{"formula": "Cu2CdSiSeS3", "sg": "Cm, no. 8", "xc": "HSE", "net magnetic moment [μB per atom]": 0.0}
{"formula": "ordered Hf0.5Ti0.5B2", "sg": "P6/mmm, no. 191", "xc": "r²SCAN", "width of the hyperbolic range of photon energy [eV]": 0.00, "chroma C*": 4, "lightness L*": 78.5, "redness a*": -1, "yellowness b*": 4, "least plasma energy over polarisations [eV]": 3.73}
{"formula": "Ba5Bi2O2", "sg": "P4/mmm", "xc": "MPB, on r²SCAN with the gap of HSE06", "remark": "the shortest wavelength that was tried", "shortest wavelength at which a waveguide's dispersion is anomalous [nm]": 1900}
{"formula": "Y4NiS3", "sg": "P2/c, no. 13", "xc": "anisotropic Eliashberg theory in r²SCAN", "superconducting temperature by anisotropic Eliashberg theory in r2SCAN, with any correction for spin-orbit coupling [K]": 0.0}